| crystal | space group | system | functional | remark | result |
|---|---|---|---|---|---|
| Ga₂Ag₂Ir₂TiHf | #115 | with the lattice vectors of HfTiIr₂Cu₂Ga₂ | r2SCAN | - | average distance from each atom to its closest neighbor 2.644 Å; mean distance between the silver site and the 13 closest atoms 2.811 Å |
| HgC₂N₂S₂ | #2 | with the lattice vectors of MnC₂N₂S₂ | rVV10 | - | average distance from each atom to its closest neighbor 1.455 Å; mean distance between the mercury site and the 2 closest atoms 2.213 Å |
| Cu₄RuTi | #216 | with the lattice vectors of TiAgCu₄ | r2SCAN | - | average distance from each atom to its closest neighbor 2.545 Å; mean distance between the ruthenium site and the 16 closest atoms 2.854 Å |
| MgAs₂O₆ | #12 | with the lattice vectors of MgV₂O₆ | r2SCAN | - | average distance from each atom to its closest neighbor 1.743 Å; mean distance between the arsenic site and the 5 closest atoms 1.817 Å |
| Ti3FeRh2 | P4/mmm | on the lattice of Zr3FeRh2 | PBEsol | - | average distance from each atom to its closest neighbor 2.743 Å; average first-shell bond length around the Ti site 2.925 Å |
| molybdenum diarsenide (MoAs₂) | #194 | with the lattice vectors of CrAs₂ | r2SCAN | - | average distance from each atom to its closest neighbor 2.336 Å; mean distance between the molybdenum site and the 6 closest atoms 2.449 Å |
| Cd₅SnSe₅Te | #156 | with the lattice vectors of SnGe₅Se₅Te | r2SCAN | - | average distance from each atom to its closest neighbor 2.898 Å; average first-shell bond length around the Cd site 2.909 Å |
| Sc₂PC | #166 | with the lattice vectors of Sc₂PO | r2SCAN | - | average distance from each atom to its closest neighbor 2.393 Å; mean distance between the carbon site and the 6 closest atoms 2.333 Å |
| Ga₂InAgLa | #44 | - | r2SCAN | doubtful: two programs disagree under PBEsol | average distance from each atom to its closest neighbor 2.741 Å; c-axis lattice parameter 11.50 Å |
| HfLa₂MgO₆ | #148 | with the lattice vectors of MgLa₂GeO₆ | r2SCAN | - | average distance from each atom to its closest neighbor 2.044 Å; mean distance between the hafnium site and the 6 closest atoms 2.014 Å |
| LuY₃O₆ | #156 | with the lattice vectors of La₃LuO₆ | HSE06 | - | average distance from each atom to its closest neighbor 2.365 Å; average first-shell bond length around the Y site 2.437 Å |
| K2Ba2BiSb | P-4m2 | -2.25% biaxial strain in the (100) plane, other dimensions held | r2SCAN | - | average distance from each atom to its closest neighbor 3.528 Å; minimum first-shell coordination distance d_min of Sb 3.512 Å; longest Sb bond length in the first coordination shell 3.551 Å |